DFT results

Sn₃AgPt₂Zr₂Tm (P3m1, no. 156) by r2SCAN+rVV10 (remark: 4f moments left out) → net magnetic moment 0.00 μB per atom
Mo₈CrO₂₇ (Ama2, no. 40) by r2SCAN+U → net magnetic moment 0.00 μB per atom
Au₂ZnSiTe₄ (I-42m, no. 121) by r²SCAN → net magnetic moment 0.00 μB per atom
Zn₄Si₁₀O₂₃F₂ (P2₁2₁2, no. 18) by r²SCAN → net magnetic moment 0.00 μB per atom
Sc₃MgN₃ (I-43m, no. 217) by r²SCAN → net magnetic moment 0.00 μB per atom
Li₅SiSb₄ (C2/m, no. 12) by r²SCAN → net magnetic moment 0.00 μB per atom
Pb₃Te₂Se (P-3m1, no. 164) by r2SCAN+rVV10 → net magnetic moment 0.00 μB per atom
Al₄RuMo₂B₂ (I-4m2, no. 119) by r²SCAN → net magnetic moment 0.00 μB per atom
chalcopyrite CdGeAs₂ (I-42d, no. 122) by HSE → net magnetic moment 0.00 μB per atom
TiHf₂B₄N (R-3m, no. 166) by r²SCAN → net magnetic moment 0.00 μB per atom
LaRuOsB2 (F222) by r²SCAN → net magnetic moment 0.00 μB per atom
Mn₅Ba₆O₁₃ (C2, no. 5) by r²SCAN → net magnetic moment 0.00 μB per atom
Dy3MgThS7 (Cm) by GGA-PBEsol (remark: 4f moments left out) → net magnetic moment 0.00 μB per atom
TaHfO₃N (P2₁, no. 4) by HSE → net magnetic moment 0.00 μB per atom
MgAl2As2 (R-3m) by r²SCAN → net magnetic moment 0.00 μB per atom
Bi₄In₃Ni₇Zr₆La (R3, no. 146) by r²SCAN → net magnetic moment 0.00 μB per atom